Crystal & Space group & System & Functional & Result \\
\hline
hexagonal TaNbN2 (11-20) & P-6m2, hexagonal & 7.4 Å slab & DFT-PBE & density of states within about 0.2 eV of the Fermi level 0.465 states/eV per atom \\
cubic Li4Zn4AsP3 & P-43m, cubic & - & DFT-r2SCAN & longitudinal speed of sound in a polycrystal 5.932 km/s; transverse speed of sound in a polycrystal 3.696 km/s; elastic Debye temperature 482.4 K \\